Computed values

O vacancy decorated with 2 H atoms near the amorphous HfO2/amorphous SiO2 interface, in the amorphous SiO2, 1.5 Å away from interface 1; DFT (r2SCAN) (remark: one site in one model; a metastable level in HSE06; includes a wider rearrangement of the stack; the same calculation in HSE06 missed its lab check); transition level above valence band of amorphous HfO2 (+1/0) 1.41 eV